Computed values

Formula & Symmetry & System & Method & Result \\
\hline
orthorhombic Li5NBr2 & Immm & external pressure of 12 GPa & HISS & theoretical lowest direct bandgap 4.005 eV \\
monoclinic BaSr2CaTe4 & P2/m & - & DFT-HSE06 & theoretical lowest direct bandgap 2.374 eV \\
CdCN2 & R-3m & -0.8% biaxial strain in the (11-20) plane & DFT-HSE06 & theoretical lowest direct bandgap 3.667 eV; E(ε) − E(0) 1.105 meV/atom; mean in-plane stress σ∥ (positive = tensile) -1.512 GPa \\
GaAl2P3 & Imm2 & +3% biaxial strain in the (001) plane, other dimensions held & AK13 & theoretical lowest direct bandgap 3.194 eV \\
Mg2Zn4S2TeSe3 & C2 & - & DFT-HSE06 & theoretical lowest direct bandgap 2.545 eV \\
monoclinic KNaIn2Br4 & P2/m & - & r²SCAN+SOC & theoretical lowest direct bandgap 2.747 eV \\
rhombohedral NaYO2 (sodium yttrium oxide) & R3m & - & DFT-HSE06 & theoretical lowest direct bandgap 5.631 eV \\
Al2PSb & P-4m2 & +1% biaxial strain in the (110) plane & DFT-HSE06 & theoretical lowest direct bandgap 1.205 eV \\